Calculated properties

Q: What does r2SCAN meta-GGA give for Sr$_{2}$Rh$_{5}$B$_{4}$ (Fmmm)?
A: The formation energy from the elements is -0.6 eV/atom.

Q: What does r²SCAN shifted to the HSE06 gap give for γ-AlH$_{3}$?
A: The refractive index at 589 nm for light polarized along a is 1.92, the b-axis refractive index at 589 nm is 1.91 and the real part of the refractive index for E ∥ c at 589 nm is 1.97.

Task: estimate the r2SCAN meta-GGA result for CaY$_{2}$In$_{3}$ (P4/mmm).
Answer: formation energy from the elements -0.6 eV/atom

Task: estimate the r2SCAN meta-GGA result for IrAsSe (Pca2$_{1}$).
Answer: density of states effective mass for electrons 0.72 m₀, effective density of states for electrons at T = 300 K 1.5e+19 cm^-3, energy distance from the lowest conduction band to the next 0.56 eV, effective mass of holes 0.59 m₀, DOS effective mass m*$_{DOS}$ (holes) 2.4 m₀ and valence band effective density of states N$_{v}$ at 300 K 9.3e+19 cm^-3